Computed values

| Compound | Space group | System | Theory | Theoretical Eg (direct) [eV] |
|---|---|---|---|---|
| hexagonal YH3O3 | P63/m, #176 | - | HSE12s | 5.915 |
| K2CdGeSe4 | - | (100) film, about 8 Å thick (on the ordered crystal's own axes), with Te for the outermost Se | HISS+SOC | 2.419 |
| MgPb2Se3 (10-10) surface | P-3m1, #164 | 3.6 Å film | HSE12 | 1.812 |
| Cs6AlSb3 | P21/m | (010) surface, 9.7 Å film | HSE12s | 0.492 |
| RbAu2PSe4 (100) surface | I222, #23 | 12.8 Å film | HSE06 | 2.525 |
| Y2LuScO6 (001) surface | P21/c, #14 | 8.6 Å film | PBEsol | 3.043 |
| BeSiSb2 | I-42d | (110) surface, 12.3 Å film | HSE06 | 1.278 |
| InGa4P4As (11-20) surface | R3m, #160 | 7.9 Å film | PBEsol | 1.544 |